First-principles data

crystal	symmetry	functional	WGP ER (λ = 365 nm) [dB]	optical transmission through the wire-grid polarizer (WGP) at 365 nm [%]
Y4RuIn3	Im-3m	Meep, on r²SCAN	29.5	67
Co2MnGe (cobalt manganese germanide)	No. 225	Meep, on r²SCAN	37.7	67
Bi5Ru2O12 (bismuth ruthenium oxide)	No. 12	Meep, on r²SCAN with the gap of HSE06	8.5	79
CrPd4 intermetallic	No. 87	Meep, on r²SCAN	26.1	68